First-principles data

Ba3Y2O6 in I4/mmm by AMSET (on r2SCAN's bands) → μe in the photovoltaic cell 4.4 cm² V⁻¹ s⁻¹, hole mobility μp in the solar cell 3.2 cm² V⁻¹ s⁻¹
SbSe2 in C2/m by AMSET (on r2SCAN's bands) → μe in the photovoltaic cell 63.9 cm² V⁻¹ s⁻¹, hole mobility μp in the solar cell 86.0 cm² V⁻¹ s⁻¹
Rb2MoS4 in Pnma by AMSET (on r2SCAN's bands) → μe in the photovoltaic cell 5.0 cm² V⁻¹ s⁻¹, hole mobility μp in the solar cell 2.7 cm² V⁻¹ s⁻¹
Ca8As5Br in I-4, light: lamp, lifetime: 1, gap: HSE06, bands: semilocal, shift: -0.47 by AMSET (on r2SCAN's bands) (remark: with an input set by hand) → μe in the photovoltaic cell 10.2 cm² V⁻¹ s⁻¹, hole mobility μp in the solar cell 29.5 cm² V⁻¹ s⁻¹
CuGa2AsS2 in I-4m2 by AMSET (on r2SCAN's bands) → μe in the photovoltaic cell 1156.4 cm² V⁻¹ s⁻¹, hole mobility μp in the solar cell 93.4 cm² V⁻¹ s⁻¹
In3AlSb4 in P-43m by AMSET (on r2SCAN's bands) → μe in the photovoltaic cell 11601 cm² V⁻¹ s⁻¹, hole mobility μp in the solar cell 282.1 cm² V⁻¹ s⁻¹
CdAlSbTe in R3m, light: lamp, lifetime: 1, gap: G0W0, bands: semilocal by AMSET (on r2SCAN's bands) → μe in the photovoltaic cell 1175.7 cm² V⁻¹ s⁻¹, hole mobility μp in the solar cell 152.7 cm² V⁻¹ s⁻¹
SbAsSe3 in Pnma by AMSET (on r2SCAN's bands) → μe in the photovoltaic cell 174.3 cm² V⁻¹ s⁻¹, hole mobility μp in the solar cell 16.2 cm² V⁻¹ s⁻¹
Al2GeTe in I-42d by AMSET (on r2SCAN's bands) → μe in the photovoltaic cell 242.8 cm² V⁻¹ s⁻¹, hole mobility μp in the solar cell 202.6 cm² V⁻¹ s⁻¹
15R-ZnS in R3m by AMSET (on r2SCAN's bands) → μe in the photovoltaic cell 294.3 cm² V⁻¹ s⁻¹, hole mobility μp in the solar cell 26.1 cm² V⁻¹ s⁻¹
SmHO in F-43m by AMSET (on r2SCAN's bands) → μe in the photovoltaic cell 83.3 cm² V⁻¹ s⁻¹, hole mobility μp in the solar cell 20.2 cm² V⁻¹ s⁻¹
ullmannite-type IrSbSe, light: sun, lifetime: 1, gap: G0W0, bands: semilocal by AMSET (on r2SCAN's bands) → μe in the photovoltaic cell 42.1 cm² V⁻¹ s⁻¹, hole mobility μp in the solar cell 203.1 cm² V⁻¹ s⁻¹
MgGeAsP in I2_12_12_1, light: 520, lifetime: 1, gap: HSE06, bands: semilocal by AMSET (on r2SCAN's bands) → μe in the photovoltaic cell 282.4 cm² V⁻¹ s⁻¹, hole mobility μp in the solar cell 299.5 cm² V⁻¹ s⁻¹
CuCdGaS3 in I-42d, light: lamp, lifetime: 1, gap: HSE06, bands: semilocal by AMSET (on r2SCAN's bands) → μe in the photovoltaic cell 398.2 cm² V⁻¹ s⁻¹, hole mobility μp in the solar cell 15.5 cm² V⁻¹ s⁻¹
ZnAl4As4Se in R3m by AMSET (on r2SCAN's bands) → μe in the photovoltaic cell 239.8 cm² V⁻¹ s⁻¹, hole mobility μp in the solar cell 113.3 cm² V⁻¹ s⁻¹
pyrite-type zinc diselenide by AMSET (on r2SCAN's bands) → μe in the photovoltaic cell 49.9 cm² V⁻¹ s⁻¹, hole mobility μp in the solar cell 53.4 cm² V⁻¹ s⁻¹
MgZnTe2 in Pmn2_1, light: 450, lifetime: 1, gap: G0W0, bands: semilocal by AMSET (on r2SCAN's bands) → μe in the photovoltaic cell 325.9 cm² V⁻¹ s⁻¹, hole mobility μp in the solar cell 38.4 cm² V⁻¹ s⁻¹
InGeSe in R-3m by AMSET (on r2SCAN's bands) → μe in the photovoltaic cell 2622.7 cm² V⁻¹ s⁻¹, hole mobility μp in the solar cell 343.1 cm² V⁻¹ s⁻¹
Ca2PI in R-3m by AMSET (on r2SCAN's bands) → μe in the photovoltaic cell 26.5 cm² V⁻¹ s⁻¹, hole mobility μp in the solar cell 4.2 cm² V⁻¹ s⁻¹
Ti3Sn7O20 in Cmmm by AMSET (on r2SCAN's bands) → μe in the photovoltaic cell 15.1 cm² V⁻¹ s⁻¹, hole mobility μp in the solar cell 21.3 cm² V⁻¹ s⁻¹
InGaS3 in Cmc2_1 by AMSET (on r2SCAN's bands) → μe in the photovoltaic cell 168.1 cm² V⁻¹ s⁻¹, hole mobility μp in the solar cell 15.9 cm² V⁻¹ s⁻¹